Q: What does PBEsol give for monoclinic hafnium manganese telluride Hf2MnTe4 (C2/m)?
A: The V/N is 24.8 A^3/atom.

Q: What does rev-vdW-DF2 give for triclinic H3Se2 (P1)?
A: The V/N is 16.8 A^3/atom.

Q: What does r²SCAN give for monoclinic yttrium silver selenide YAgSe2 (C2/m) (-1.5% biaxial strain in the (100) plane)?
A: The V/N is 25.7 A^3/atom.

Q: What does r²SCAN give for monoclinic CoPtNi4 intermetallic (Pm)?
A: The V/N is 11.6 A^3/atom.

Q: What does PBEsol give for double perovskite Ba2MgMoO6?
A: The V/N is 13.0 A^3/atom.

Task: estimate the SevenNet-0 (machine-learned potential) result for MoReS2Te2 (Imm2) (-1.6% biaxial strain in the (001) plane).
Answer: V/N 22.7 A^3/atom

Task: estimate the PBEsol result for monoclinic scandium gallium nitride Sc5GaN6 (C2/m) (+2% biaxial strain in the (001) plane).
Answer: V/N 11.3 A^3/atom

Task: estimate the PBEsol result for Pd5NiGe4 (Pm) (-1.5% uniaxial strain along [100]).
Answer: V/N 15.2 A^3/atom

Task: estimate the PBEsol result for tetragonal WFeNi6 intermetallic (P4/mmm).
Answer: V/N 11.1 A^3/atom

Task: estimate the MACE-MPA-0 (machine-learned potential) result for tetragonal ordered NbCoSi0.5Ge0.5 (P-4m2) (-2.4% uniaxial strain along [001]).
Answer: V/N 15.4 A^3/atom

Q: What does PBEsol give for monoclinic ordered Mg0.5Cd0.5S (Cm)?
A: The V/N is 23.6 A^3/atom.

Task: estimate the SevenNet-l3i5 (machine-learned potential) result for tetragonal CoPt2Pd2 intermetallic (I4/mmm).
Answer: V/N 14.5 A^3/atom